Simulation summary

With PBEsol, we obtain for Ba2CdAuZn4 (Pm, monoclinic) (on the lattice of Ca2CdAuZn4) (remark: doubtful: it relaxed to a cell whose proportions differ from the given one's by over 8%) a density of states within about 0.2 eV of the Fermi level of 0.512 states/eV per atom.
Calculations on RhZn2Ga (P2_1/m, monoclinic) (+1% biaxial strain in the (001) plane, other dimensions held) with PBEsol yield a density of states within about 0.2 eV of the Fermi level of 0.388 states/eV per atom, an energy relative to the unstrained cell of 2.342 meV/atom and a mean in-plane stress, positive in tension of 3.085 GPa.
With PBEsol, we obtain for Ti6RuCu (I4/mmm, tetragonal) (remark: doubtful: the average over energy may be far from the value at the Fermi level itself, and can even change the other way) a density of states within about 0.2 eV of the Fermi level of 0.985 states/eV per atom.
Calculations on MgAu2Zn6 (C2/m, monoclinic) with PBEsol yield a density of states within about 0.2 eV of the Fermi level of 0.271 states/eV per atom.
With r²SCAN, we obtain for Hf5Rh (C2/m, monoclinic) (on the lattice of Ta5Rh) a density of states within about 0.2 eV of the Fermi level of 1.069 states/eV per atom.
With OFR2, we obtain for VMnPd6 (P4/mmm, tetragonal) a density of states within about 0.2 eV of the Fermi level of 0.680 states/eV per atom, a spin polarisation near the Fermi level of 22.98 % and a largest spin moment on one atom of 4.000 μB.
With PBEsol, we obtain for NiPtAgCuAl4 (Pmm2) a density of states within about 0.2 eV of the Fermi level of 0.272 states/eV per atom.
Calculations on HfTi3N2 (P4mm) (+0.75% uniaxial strain along [001]) with vdW-DF3-opt2 yield a density of states within about 0.2 eV of the Fermi level of 0.514 states/eV per atom.
Calculations on BaLaPd2P2 (P-3m1, trigonal) (-1.2% biaxial strain in the (0001) plane) with r²SCAN yield a density of states within about 0.2 eV of the Fermi level of 0.238 states/eV per atom, an energy relative to the unstrained cell of 4.588 meV/atom and a mean in-plane stress, positive in tension of -2.683 GPa.
With r²SCAN, we obtain for Sc3TiSn2N2 (P3m1) (-0.8% biaxial strain in the (0001) plane) a density of states within about 0.2 eV of the Fermi level of 0.375 states/eV per atom, an energy relative to the unstrained cell of 1.797 meV/atom and a mean in-plane stress, positive in tension of -2.319 GPa.
With HSE12s, we obtain for CaCrBr6 (R-3, rhombohedral) (remark: doubtful: the run may have ended in a false, metastable or unconverged electronic or spin state) a density of states within about 0.2 eV of the Fermi level of 0.475 states/eV per atom, a spin polarisation near the Fermi level of 99.52 % and an elastic constant C44 of -13.28 GPa.
With HSE06, we obtain for Lu4InGaN2 (P-6m2) (on the lattice of Y4InGaN2) a density of states within about 0.2 eV of the Fermi level of 0.398 states/eV per atom, a shear modulus (Hill average) of 57.51 GPa, a Young's modulus (Hill average) of 136.7 GPa, an elastic constant C11 of 153.0 GPa, an elastic constant C12 of 35.07 GPa and an elastic constant C13 of 33.23 GPa.
With LAK, we obtain for V2Pt3 (Immm, orthorhombic) (+3% biaxial strain in the (100) plane) a density of states within about 0.2 eV of the Fermi level of 0.775 states/eV per atom.
With HSEsol+SOC, we obtain for ordered Mo1.5W1.5Si (R32, rhombohedral) (+2% biaxial strain in the (0001) plane) a density of states within about 0.2 eV of the Fermi level of 0.337 states/eV per atom, an energy relative to the unstrained cell of 17.53 meV/atom and a mean in-plane stress, positive in tension of 9.499 GPa.
Calculations on Nb5Pb (Cmmm, orthorhombic) (+3.6% shear strain between [001] and [100]) with WC yield a density of states within about 0.2 eV of the Fermi level of 0.868 states/eV per atom.
With r²SCAN, we obtain for rutile-type RuO2 (-3% biaxial strain in the (001) plane, other dimensions held) a density of states within about 0.2 eV of the Fermi level of 0.461 states/eV per atom, an energy relative to the unstrained cell of 38.39 meV/atom and a mean in-plane stress, positive in tension of -20.63 GPa.